First-principles data

HSE06 run on Cs2NbI4F2 in I4/mmm finished: theoretical min. direct gap = 2.72 eV, theoretical E_g (with SOC) = 2.68 eV
r2SCAN+U run on Ti11IrO24 in C2 finished: volumetric mass density = 4.41 g cm⁻³, ΔE vs. competing phases = 45 meV per atom
HSE06+D3 run on Pb2UO5 in C2/c finished: theoretical E_gap = 3.1 eV
r2SCAN run on MgTaCoZn in F-43m finished: magnetic moment = 0.0 Bohr magnetons per atom
r2SCAN run on Sc2CuAl3(12-32) surface in R-3m finished: work function Φ = 3.8 eV
the study of adsorption in HSE06 (starting from r2SCAN's structures) run on Cu2NiGe in Pmmn, (201) surface finished: H adsorption energy (HSE06) = -0.59 eV
r2SCAN+U+rVV10 run on MgCo2Al6O12 in I4_1/amd finished: volumetric mass density = 4.16 g cm⁻³, ΔE vs. competing phases = 0 meV per atom
r2SCAN+U run on KMn8O16 in P1 finished: volume per atom = 11 Å^3/atom
r2SCAN+rVV10 run on LiGeO2F in P2_1/m finished: shear modulus G = 100 GPa, elastic modulus = 249 GPa
r2SCAN run on LiNiGe in P6_3/mmc finished: volumetric mass density = 6.14 g cm⁻³, ΔE vs. competing phases = 34 meV per atom, cohesive energy = 3.70 eV per atom, electronic density of states at the Fermi level N(E_F) = 0.36 per eV per atom
r2SCAN run on NbOsSb in P-62m finished: magnetic moment = 0.0 Bohr magnetons per atom
the RPA on formation and cohesion (on r2SCAN's orbitals) run on Au2InAl2Sn in P-4m2 (remark: from fcc In and white Sn) finished: RPA energy of formation ΔE_f = -0.30 eV per atom
r2SCAN run on La3CSb(102) surface in P4/mbm (remark: perhaps lowered by a distortion) finished: surface energy per unit area = 0.7 J/m2
r2SCAN run on Zr3C2As2(0001) surface in P6_3/mmc finished: work function Φ = 5.1 eV
HSE06 run on Ba2BiAlO6 in P-3m1 finished: theoretical E_gap = 2.2 eV
r2SCAN run on ThPt3 in R-3m finished: E_form = -1.0 eV per atom
r2SCAN+U run on CuTa2O6(211) surface in Immm finished: surface energy per unit area = 1.3 J/m2
r2SCAN run on Cu2Mg2PH4Cl7 in Pc finished: volumetric mass density = 2.39 g cm⁻³, ΔE vs. competing phases = 37 meV per atom, cohesive energy = 3.10 eV per atom
HSE06 run on NaAgGeSeS2 in Cc finished: theoretical min. direct gap = 2.37 eV, theoretical E_g (with SOC) = 2.27 eV
r2SCAN run on SrMgSi in Pnma finished: volume per atom = 25 Å^3/atom
the study of doping limits (r2SCAN, against HSE06's band edges) run on RbYS2 in R-3m finished: p-type Fermi-level pinning energy above the valence-band maximum = 0.00 eV, n-type doping limit (E_CBM − E_F) = -0.71 eV
PBEsol run on RbNaHo2O4 in P-6m2 finished: volume per atom = 15 Å^3/atom
PBEsol run on TaNiB in Cmcm finished: E_form = -0.7 eV per atom
r2SCAN run on NbWB(150) surface in Cmcm finished: surface energy per unit area = 3.4 J/m2